DFT results

TaNbCo2Si2 [P-4m2], +0.75% biaxial strain in the (001) plane
functional: r²SCAN
strain normal to the (001) plane: -0.515 %

Ru2Ge3 [P-4c2, no. 116], +3% (001) biaxial strain
functional: r²SCAN
strain normal to the (001) plane: -2.479 %

Ruddlesden-Popper Ba2ZrO4 [I4/mmm, no. 139], -4.5% (001) biaxial strain
functional: r²SCAN
strain normal to the (001) plane: 3.481 %

Mg3BN3 [P4/mmm, no. 123], -1% (001) biaxial strain
functional: r²SCAN
strain normal to the (001) plane: 0.381 %

BaS3 [P-42_1m, no. 113], +1% (001) biaxial strain
functional: HSE
strain normal to the (001) plane: -0.582 %

HfPt2Au [I4/mmm], +1% biaxial strain in the (001) plane
functional: r²SCAN
strain normal to the (001) plane: -1.064 %

MgBeGe2P4 [I-4], -1.2% biaxial strain in the (001) plane
functional: r²SCAN
strain normal to the (001) plane: 1.073 %

MoCo [P4/mmm], -2% biaxial strain in the (001) plane
functional: r²SCAN
strain normal to the (001) plane: 1.690 %

B2NP [P-4m2, no. 115], +2.4% (001) biaxial strain
functional: GGA-PBEsol
strain normal to the (001) plane: -1.132 %

TiGeO4 [I-4m2, no. 119], -1% (001) biaxial strain
functional: r²SCAN
strain normal to the (001) plane: 1.164 %

ZrGeO4 [I41/a], +0.75% biaxial strain in the (001) plane
functional: HSE
strain normal to the (001) plane: -0.642 %

InGaAl2N4 [I-42m], +1.2% biaxial strain in the (001) plane
functional: r²SCAN
strain normal to the (001) plane: -1.447 %